compound; case; functional; remark; solute segregation energy, referenced to a substitutional site in bulk Rh (negative values favour segregation) [eV]
Cl solute at the Σ5(310)[001] STGB in fcc Rh; most stable interstitial site, one solute atom per 0.91 nm²; r2SCAN; this method missed its lab check; -1.25